Computed values

According to DFT (r2SCAN), O interstitial in amorphous In-Ga-O (In:Ga = 1:5) (at a site where it rests at charge 0 as a peroxide ion, with O bonded to Ga at 1.88 Å, In at 2.13 Å, and O bonded to Ga at 1.96 Å, Ga at 1.98 Å, Fermi level at the conduction band minimum, against ½O2) (remark: a learned potential made the glass; not checked against measurements, and a related check on crystals missed; a single hole may be bound too weakly; one site in one model) has a formation energy (charge -1) of -0.31 eV.